Computed values

With r2SCAN with HSE06 band edges, we obtain for O$_{\mathrm{i}}$ in strontium yttrate (Cmcm) an ε(+1/0) − E$_{v}$ of 0.93 eV, an E$_{c}$ − ε(+1/0) of 3.77 eV, an ε(0/-2) − E$_{v}$ of 2.94 eV and an E$_{c}$ − ε(0/-2) of 1.76 eV. With r2SCAN with HSE06 band edges, we obtain for Ge$_{\mathrm{Sn}}$ in half-Heusler zirconium nickel stannide (in the growth that favours it most) a defect formation energy with E$_{F}$ halfway between the VBM and CBM of 0.20 eV. Calculations on the (011) surface of LiLa2IrO6 (P21/c) (ending in 2 Li over O, from the bulk band edges) with DFT (r2SCAN) yield an electron affinity χ of 2.76 eV. Calculations on N$_{\mathrm{S}}$ in r-boron monosulfide with r2SCAN+rVV10 with HSE06 band edges yield a number of singly occupied orbitals in the 0 charge state of 1 and a number of singly occupied orbitals in the -1 charge state of 0.00. Calculations on the Sn_Zn + Zn_Sn antisite pair in CaSnZn (P6$_{3}$mc) (charge: 0) with DFT (r2SCAN) yield a close anti-site pair energy of 1.17 eV. With hybrid DFT (HSE06), we obtain for a (10-11) slab of AgOTf (R-3) (terminated by F over AgO, from the bulk band edges) an electron affinity χ of 2.89 eV. With hybrid DFT (HSE06), we obtain for Mg on Ga's site next to interstitial Li in zinc-blende GaAs (F-43m) a binding energy E$_{b}$ (p-type limit, E$_{F}$ = E$_{v}$, isolated defects minus complex) of 0.36 eV, a binding energy E$_{b}$ (E$_{F}$ = E$_{v}$ + E$_{g}$/2, isolated defects minus complex) of 0.36 eV, a binding energy E$_{b}$ (n-type limit, E$_{F}$ = E$_{c}$, isolated defects minus complex) of 0.36 eV and a binding energy E$_{b}$ (neutral pair from neutral constituents, isolated defects minus complex) of 1.71 eV. Calculations on a (001) slab of F$_{7}$SrTa (P2$_{1}$/m) (terminated by a half layer of F over a half layer of F and TaF$_{2}$, from the bulk band edges) with hybrid DFT (HSE06) yield an IP of 11.38 eV.